Simulation summary

RPBE ΔSCF on r2SCAN+rVV10 geometries predicts that a surface Ru atom (bonded to H, O and 9 Ru; 1.2 Å below the adsorbate-free surface's top heavy atom; one of 2 alike) beside reacted SiH2(NEt2)2 (split into C8H20N2Si (on O and Ru) and 2 × H (on Ru)) on Ru(0001) surface with a 1/4 ML p(2×2) oxygen adlayer in hcp hollow sites (θ = 0.57 nm⁻²) (remark: its lab check passed, but had no case like this; other products may be lower) has a Ru 3d5/2 binding energy (referenced to the Fermi level, calibrated to one measured line) of 280.02 eV and a Ru 3d5/2 BE shift from the substrate signal of 0.03 eV.